Computed values

Ir3Cu (No. 123) by SOGGA -> bulk modulus B0 321 GPa
Hf6CuZn5 (Immm) by PBEsol -> bulk modulus B0 129 GPa
Fe2Ni3Al3 (No. 38) by LDA (remark: doubtful) -> bulk modulus B0 196 GPa
Y6Zn5Al (No. 65) by PET-OMAD-S (machine-learned potential) -> bulk modulus B0 59 GPa
C1b MnPtSn by HSE06 -> bulk modulus B0 107 GPa
Ag6ZnGa5 (No. 12) by PET-OMAD-S (machine-learned potential) -> bulk modulus B0 90 GPa
Ti4PdAu (No. 123) by PBEsol -> bulk modulus B0 151 GPa
Fe2Co2Ni3Au5 (No. 8) by MACE-MPA-0 (machine-learned potential) -> bulk modulus B0 154 GPa
Ta3MoGa2C2 (No. 156) by PET-MAD-S 1.6 (machine-learned potential) -> bulk modulus B0 173 GPa
melilite-type Sr2ZnGe2OS6 by PBEsol -> bulk modulus B0 49 GPa
CoPdGe2Si2 (R3m) by PBEsol -> bulk modulus B0 142 GPa
BaRuAs (No. 129) by PBEsol -> bulk modulus B0 31 GPa
Ta3RhPt2 (No. 123) by r2SCAN -> bulk modulus B0 262 GPa
CoPt5Cu4 (No. 123) by EAM (force field) -> bulk modulus B0 201 GPa
Ni2CuAl4 (R-3m) by MACE-MPA-0 (machine-learned potential) -> bulk modulus B0 134 GPa
Ca2SiSe4 (No. 65) by PET-OMat-S (machine-learned potential) -> bulk modulus B0 39 GPa
LaCu2F6 (No. 12) by PBEsol -> bulk modulus B0 48 GPa
CoMnVS4 (No. 8) by PET-OMat-S (machine-learned potential) -> bulk modulus B0 99 GPa
Zn4Te3Se (No. 107) by rVV10 -> bulk modulus B0 24 GPa
SrMg6La5 (No. 71) by PBEsol -> bulk modulus B0 34 GPa
Y3Cu4Si3Ge (No. 44) by SevenNet-0 (machine-learned potential) -> bulk modulus B0 109 GPa
LiBaBiI3Cl3 (No. 1) by PBEsol -> bulk modulus B0 21 GPa
Zr2Nb3Fe (No. 166) by PBEsol -> bulk modulus B0 161 GPa
HfTiGe4 (C2/m) by PBEsol -> bulk modulus B0 118 GPa